Calculated properties

Within r2SCAN ΔSCF on r2SCAN+rVV10 geometries, a surface Ti atom (bonded to 5 N, and to N of the adsorbate; level with the adsorbate-free surface's top heavy atom; one of 3 alike) beside the adsorbed product of the step ZrCp(NMe2)3 → Zr(C5H5)(NMe2)2* + NMe2* on pristine TiN (100) facet (surface concentration Γ = 0.86 nm⁻²) (remark: its lab check passed, but had no case like this; the program warned about the relaxation's electronic state; its calibration, in a metal, may not carry over; the product may have lower forms) is found to have a Ti 2p3/2 core-level binding energy (CLBE, Fermi-level reference, aligned to one measured peak) of 454.84 eV. Within r2SCAN ΔSCF on r2SCAN+rVV10 geometries, a surface Ti atom (bonded to 3 O, and to N of the adsorbate; 0.9 Å above the adsorbate-free surface's top heavy atom) beside the adsorbed product of the step Hf(NMe2)3* → Hf(NMe2)2* + NMe2* (earlier: Hf(NMe2)4 dissociates at its bond to NMe2) on clean (101)-oriented anatase-type TiO$_2$ surface (surface concentration Γ = 0.86 nm⁻²) (remark: its lab check passed, but had no case like this; its calibration, in a metal, may not carry over; the product may have lower forms; less sure, as electrons probably drifted into a level that the hole pulls down; less sure for a transition metal in a compound) is found to have a Ti 2p3/2 binding energy (referenced to the vacuum level of the adsorbate-free surface, calibrated to one measured line) of 462.24 eV.